Computed values

[r²SCAN] YCo3Si2 in P6/mmm: enthalpy of formation = -0.59 eV/atom
[r²SCAN] Cs2(O2)(OH)·H2O in P1: enthalpy of formation = -1.15 eV/atom
[r²SCAN] Li2Fe3Ni9BP6 in P-6: theoretical density = 6.29 g/cm3, energy above the convex hull of competing phases = 1 meV/atom, atomization energy per atom = 4.63 eV/atom, DOS at the Fermi level = 0.38 per eV per atom
[r²SCAN] YCuBi2 in P4/nmm: net magnetic moment μ = 0.00 μ_B/atom
[r²SCAN] ordered VI0.5Br1.5 in Pc: enthalpy of formation = -1.08 eV/atom
[LDA] Sr3CaHfO6 in R-3c, compare: mixture: V_LDA = 14.34 Å³ per atom, E_f (LDA) = -3.373 eV/atom
[PBEsol+DMFT on the frontier bands at 600 K, paramagnetic] KTiF4 in P4/mmm, kelvin: 600: paramagnetic DMFT energy gap in a low-energy model of the frontier bands = 7.0 eV, screened local moment along a single axis in paramagnetic frontier-band DMFT = 1 Bohr magnetons, instantaneous local magnetic moment along one axis from DMFT on the frontier bands = 1 Bohr magnetons
[r²SCAN] BaHg2Sn2 in C2/m: volume = 30.0 Å³ per atom
[r²SCAN] K5Ni2O6 in Cm: net magnetic moment μ = 0.08 μ_B/atom
[r2SCAN+U] NaMnFeF7 in Cc (remark: the magnetic order is undecided): largest atom-resolved magnetic moment = 4.06 Bohr magnetons, saturation magnetisation μ_0M_s = 0.08 T, E(lowest non-FM order) − E(FM) = -50 meV per magnetic atom
[r²SCAN] BaTc4Sb12 in Im-3: volume = 25.3 Å³ per atom
[r²SCAN] Cd5Ni2O8 in Immm: largest atom-resolved magnetic moment = 1.64 Bohr magnetons, saturation magnetisation μ_0M_s = 0.00 T, E(lowest non-FM order) − E(FM) = -13 meV per magnetic atom